Computed values

At the r2SCAN+rVV10 level, a tetragonal In$_2$AgPSe$_2$(001) slab [I$\bar{4}$m2] shows a surface energy of 0.3 J/m².
According to HSE06, orthorhombic SnLi$_2$SeS$_2$ [Cmc2$_1$] has a formation energy of -1.0 eV per atom.